Calculated properties

* SnTe (Pnma), Ge substituting for Sn, 1 in 16: r²SCAN+rVV10 substitution energy 0.57 eV
* NiPdLa$_{2}$Sb$_{2}$ (No. 187): GGA-PBEsol formation energy -1.00 eV per atom
* Zn$_{7}$Cu$_{2}$La$_{3}$ (No. 12): MACE-MPA-0 (machine-learned potential) stiffness matrix element C44 32.93 GPa, Poisson's ratio (Voigt–Reuss–Hill average) 0.309, longitudinal wave speed c$_{L}$ in a polycrystal 3.658 km s⁻¹, isotropic aggregate V$_{S}$ 1.922 km s⁻¹, θ$_{D}$^el 239.0 K
* Pd$_{8}$GdLa$_{3}$Cd$_{4}$ (No. 166): MACE-MPA-0 (machine-learned potential) formation energy -0.68 eV per atom
* Cu2As2ClF9 (P1), far pair: r²SCANh (remark: not the ground state; doubtful: it includes the strain energy of another functional's geometry) pairwise interaction energy ΔE$_{int}$ (positive = repulsive) -0.114 eV
* Sb$_{3}$AsSe$_{6}$ (No. 11), 2D slab, 2L: rVV10 hole effective mass m$_{h}$* harmonically averaged over directions 0.570 m_e
* InZn$_{3}$AgS$_{5}$ (No. 1), magnesium atom occupying a zinc lattice site (site 1 of 6), 1-in-12 replacement: HSE unit-cell parameter a 6.468 Å, unit cell dimension b 6.854 Å, lattice constant c 10.46 Å, mean dopant–neighbour distance over the 4 closest atoms 2.438 Å, ΔV/V (per-atom volumes) 0.673 %
* RuCoP$_{2}$ (No. 11): MACE-MPA-0 (machine-learned potential) formation energy -0.54 eV per atom
* Sc$_{4}$ZnC$_{2}$Bi (No. 187): GGA-PBEsol bulk elastic modulus 87 GPa
* BiSb$_{5}$Se$_{3}$Te$_{6}$ (No. 156), neutral interstitial selenium, simulation box of 45 atoms: CAM-B3LYP computed maximum gap around the Fermi energy 2.869 eV, computed E$_{LUMO}$ − E$_{HOMO}$ 2.869 eV
* VNbTa$_{6}$C$_{4}$ (No. 156), neutral interstitial vanadium, 48-atom host supercell, chemical potentials taken from the elemental phases: GGA-PBEsol ΔE$_{f}$ 3.30 eV
* Ni$_{6}$MgGe$_{6}$ (No. 191), (10$\bar{1}$1) surface plane, 7.6-Å-thick slab: HSE electronic DOS in a window of about ±0.2 eV centered on the Fermi energy 0.239 states/eV per atom
* InAuSc, thin film exposing the (11$\bar{2}$0) face, thickness ≈ 9 Å, Ga substituted for the outermost In: HSE E$_{vac}$ − E$_{F}$ 4.15 eV
* Al$_{5}$Ag$_{4}$ (No. 2): r²SCAN atomic volume 16.4 A^3/atom
* Pt$_{3}$HfMg$_{2}$ (No. 164), (10$\bar{1}$0) surface plane, 3.9-Å-thick slab: r²SCAN (remark: doubtful) E$_{vac}$ − E$_{F}$ 3.66 eV
* MgP$_{2}$ (No. 33): r²SCAN effective mass of electrons 0.50 m_e
* Ag$_{4}$HfMg$_{5}$ (No. 123): r²SCAN atomic volume 18.7 A^3/atom
* PdBa$_{4}$P$_{2}$ (No. 122), iridium atom occupying a palladium lattice site, 1-in-4 replacement: r²SCAN unit-cell parameter a 9.751 Å, lattice constant c 9.765 Å, mean dopant–neighbour distance over the 8 closest atoms 3.316 Å, ΔV/V (per-atom volumes) -1.274 %
* SnAg$_{2}$RaS$_{4}$ (No. 23), (010) surface plane, 14.5-Å-thick slab: HSE12s (remark: doubtful: it includes the strain energy of another functional's geometry) specific surface energy 0.23 J/m2
* TiHf$_{5}$N$_{6}$ (No. 10), neutral vacant hafnium site (site 2 of 3), simulation box of 24 atoms: mBEEF electronic DOS in a window of about ±0.4 eV centered on the Fermi energy 0.286 states/eV per atom
* antiferrodistortive strontium titanate, bromine atom occupying an oxygen lattice site (6-fold site), 1-in-24 replacement: GGA-PBEsol (remark: doubtful) net μ$_{spin}$ per cell 0.241 μ_B, maximum atom-resolved spin moment 0.029 μ_B
* BaCa5As6 (Amm2): HSE computed band gap E$_{g}$ 0.37 eV
* V$_{2}$OF$_{4}$ (No. 2), titanium atom occupying a vanadium lattice site, 1-in-8 replacement: GGA-PBEsol (remark: doubtful: it relaxed to a cell whose proportions differ from the given one's by over 8%) net μ$_{spin}$ per cell 15 μ_B, maximum atom-resolved spin moment 1.818 μ_B
* stishovite (SiO2) (P42/mnm), V substituting for Si, 1 in 16: r²SCAN+D3(BJ) net μ$_{spin}$ per cell 1 μ_B, maximum atom-resolved spin moment 0.863 μ_B
* IrSr$_{4}$O$_{6}$ (No. 167), selenium atom occupying an oxygen lattice site, 1-in-24 replacement: SevenNet-0 (machine-learned potential) substitution energy 3.20 eV
* NiInGe (No. 216): HSE (remark: doubtful: it includes the strain energy of another functional's geometry) formation energy -0.16 eV per atom
* ordered Sn$_{0.25}$Si$_{0.25}$Ge$_{0.5}$ (No. 26), (010) surface plane, film thickness: 21.3 Å, termination: H: HISS electron affinity 3.65 eV
* WNbGe$_{2}$Si$_{2}$ (No. 99), neutral vacant silicon site (next to 1 Ge, 1 Nb, 4 Si and 4 W), simulation box of 24 atoms: r²SCAN average outward relaxation of the first-neighbor shell around the defect 0.004 Å, maximum host-atom displacement 0.299 Å
* BaTeSe$_{2}$ (No. 15), (001) surface plane, 3.6-Å-thick slab: rVV10 ionization potential 4.59 eV
* zirconium diselenide (No. 186): r²SCAN+D3(BJ) effective mass of electrons 0.60 m_e
* Ge2S3Se (Cm): r²SCAN+rVV10 formation energy -0.39 eV per atom
* Pb$_{2}$AsI (No. 160), neutral vacant iodine site, 28-atom host supercell, chemical potentials taken from the elemental phases: r²SCAN+SOC (remark: doubtful: it includes the strain energy of another functional's geometry) ΔE$_{f}$ 1.93 eV